Simulation summary

| formula | symmetry | system | method | remark | result |
|---|---|---|---|---|---|
| tetragonal Al₂CoIr | P4/mmm | -2% uniaxial strain along [110] | MACE-MPA-0 (machine-learned potential) | - | E(ε) − E(0) 4.956 meV per atom; tension-positive uniaxial stress -6.250 GPa |
| hcp Ir | P63/mmc | +3% biaxial strain in the (11-20) plane, other dimensions held | MEAM (force field) | - | E(ε) − E(0) 64.22 meV per atom; average in-plane stress (tensile positive) 22.33 GPa |
| T1-phase NaNbO₃ | - | -3% biaxial strain in the (001) plane | SevenNet-0 (machine-learned potential) | - | E(ε) − E(0) 17.53 meV per atom; average in-plane stress (tensile positive) -7.722 GPa |
| VFeP2S6 | C2 | +2% biaxial strain in the (001) plane | HSE06 | doubtful: it includes the strain energy of another functional's geometry | E(ε) − E(0) 7.188 meV per atom |
| monoclinic CsH₂O₄Sb | P2₁ | -2.25% biaxial strain in the (001) plane, other dimensions held | MACE-MPA-0 (machine-learned potential) | - | E(ε) − E(0) 3.085 meV per atom; average in-plane stress (tensile positive) -1.248 GPa |
| MgO | - | +4.5% biaxial strain in the (111) plane, other dimensions held | PET-OMat-S+D3(BJ) (machine-learned potential) | - | E(ε) − E(0) 44.53 meV per atom; average in-plane stress (tensile positive) 15.47 GPa |
| Ca3In2As4 | Pnnm | +1.5% biaxial strain in the (010) plane | PBEsol | doubtful | E(ε) − E(0) 3.407 meV per atom |
| monoclinic PdSSe | P2₁/c | +1% uniaxial strain along [001] | rev-vdW-DF2 | doubtful | E(ε) − E(0) -0.786 meV per atom |
| rutile (O₂Ti) | - | -1.5% biaxial strain in the (001) plane | PET-OMat-S (machine-learned potential) | - | E(ε) − E(0) 4.971 meV per atom; average in-plane stress (tensile positive) -5.085 GPa |
| orthorhombic CuLuS₃Sr | Cmcm | +3% biaxial strain in the (001) plane, other dimensions held | PET-OMAD-S (machine-learned potential) | - | E(ε) − E(0) 16.19 meV per atom; average in-plane stress (tensile positive) 3.962 GPa |
| BaSrHf2O6 | P4/mmm | +1.6% biaxial strain in the (001) plane, other dimensions held | MACE-MPA-0 (machine-learned potential) | - | E(ε) − E(0) 8.828 meV per atom; average in-plane stress (tensile positive) 5.827 GPa |
| Ag | - | +3.6% uniaxial strain along [110] | PBE | doubtful | E(ε) − E(0) 4.736 meV per atom |
| zinc-blende AlP | F-43m | +2.4% biaxial strain in the (110) plane | PBE | - | E(ε) − E(0) 12.54 meV per atom; average in-plane stress (tensile positive) 3.957 GPa |
| rhombohedral Al₄C₃ | R3̄m | +1.2% biaxial strain in the (11-20) plane | SevenNet-l3i5 (machine-learned potential) | - | E(ε) − E(0) 3.434 meV per atom; average in-plane stress (tensile positive) 3.918 GPa |
| rhombohedral Al₂Cu₃Ni₂ | R3m | -1% biaxial strain in the (0001) plane | PET-OMat-S (machine-learned potential) | - | E(ε) − E(0) 1.892 meV per atom; average in-plane stress (tensile positive) -2.487 GPa |
| trigonal As₅Ga₆Sb | P3m1 | +3% biaxial strain in the (11-20) plane | GFN1-xTB (tight binding) | - | E(ε) − E(0) 14.71 meV per atom; average in-plane stress (tensile positive) 3.123 GPa |
| trigonal MgSe₂Zn | P3m1 | +1.6% biaxial strain in the (0001) plane | PBEsol | - | E(ε) − E(0) 3.174 meV per atom; average in-plane stress (tensile positive) 1.473 GPa |
| W3MoSe8 | Imm2 | +1% biaxial strain in the (001) plane, other dimensions held | CHGNet 0.3.0+D3(BJ) (machine-learned potential) | - | E(ε) − E(0) 1.531 meV per atom; average in-plane stress (tensile positive) 1.183 GPa |
| hexagonal C₂NbTa | P6̄m2 | +0.75% biaxial strain in the (0001) plane | PET-MAD-S 1.6 (machine-learned potential) | - | E(ε) − E(0) 1.976 meV per atom; average in-plane stress (tensile positive) 3.592 GPa |
| rhombohedral Cd₂S₅Zn₃ | R3m | +3.6% biaxial strain in the (0001) plane | PET-OMAD-S (machine-learned potential) | - | E(ε) − E(0) 19.32 meV per atom; average in-plane stress (tensile positive) 3.896 GPa |
| C54 Si₂Ti | - | -1.2% uniaxial strain along [010] | PET-MAD-S 1.6 (machine-learned potential) | - | E(ε) − E(0) 1.687 meV per atom; tension-positive uniaxial stress -3.319 GPa |
| 2H-Se₂W | - | +3% biaxial strain in the (0001) plane, other dimensions held | GFN1-xTB (tight binding) | - | E(ε) − E(0) 20.64 meV per atom; average in-plane stress (tensile positive) 5.506 GPa |
| orthorhombic IrPdSi₂ | Pmn2₁ | -1.5% biaxial strain in the (001) plane | PET-MAD-S 1.6 (machine-learned potential) | - | E(ε) − E(0) 6.497 meV per atom; average in-plane stress (tensile positive) -4.925 GPa |
| rhombohedral B₆Ba₂CdO₁₂ | R3̄ | +3% shear strain between [1-100] and [0001] | PBE | - | E(ε) − E(0) 0.381 meV per atom; τ 0.322 GPa |
| orthorhombic Ag₂Cu₇NiPt₂ | Pmmm | -1.2% biaxial strain in the (001) plane | SevenNet-0 (machine-learned potential) | - | E(ε) − E(0) 1.695 meV per atom; average in-plane stress (tensile positive) -1.762 GPa |
| tetragonal SSeZn₂ | P4̄m2 | +2.25% biaxial strain in the (001) plane, other dimensions held | PBEsol | - | E(ε) − E(0) 8.216 meV per atom; average in-plane stress (tensile positive) 3.200 GPa |
| monoclinic AlN₃ScY | Cm | +2% uniaxial strain along [010] | PET-OMAD-S (machine-learned potential) | - | E(ε) − E(0) 3.695 meV per atom; tension-positive uniaxial stress 5.275 GPa |
| monoclinic AlB₆Sb₇ | Cm | -2.4% uniaxial strain along [100] | PET-OMAD-S+D3(BJ) (machine-learned potential) | - | E(ε) − E(0) 4.156 meV per atom; tension-positive uniaxial stress -2.897 GPa |
| rhombohedral N₄Ti₃Zr | R3̄m | +0.8% biaxial strain in the (0001) plane | MACE-MPA-0 (machine-learned potential) | - | E(ε) − E(0) 1.807 meV per atom; average in-plane stress (tensile positive) 3.503 GPa |
| HfWTi2O8 | Imm2 | -2.4% uniaxial strain along [010], other dimensions held | SevenNet-l3i5 (machine-learned potential) | - | E(ε) − E(0) 8.567 meV per atom; tension-positive uniaxial stress -10.14 GPa |
| CuInO2 | P3m1 | +1% uniaxial strain along [0001] | PET-OMAD-S (machine-learned potential) | - | E(ε) − E(0) 0.365 meV per atom; tension-positive uniaxial stress 0.829 GPa |
| HfTiZr2O8 | P-42m | -3% uniaxial strain along [001] | PET-OMAD-S (machine-learned potential) | - | E(ε) − E(0) 9.574 meV per atom; tension-positive uniaxial stress -9.822 GPa |